First-principles data

Q: What does binary-encounter-Bethe (BEB) theory on G0W0 levels//ωB97X-D3(BJ) give for gaseous Al(nPr)Cl2 (name: dichloro(propyl)aluminium) (remark: not checked against measurements)?
A: The electron energy at the peak of the ionization cross section is 68 eV.

Task: estimate the r2SCAN on HSE06 geometries result for the Zr_Al-Ca_Al complex in wurtzite AlN [P63mc] (charge -1, spin 1/2, about Cs symmetry, nucleus: Al with 4 N at 1.87 to 1.92 Å, 3.0 Å from the atom with the most spin) (remark: the isotropic part lacks core polarization).
Answer: isotropic ²⁷Al hyperfine coupling a 36.4 MHz and axial ²⁷Al hyperfine coupling b (A∥ = a + 2b) 0.64 MHz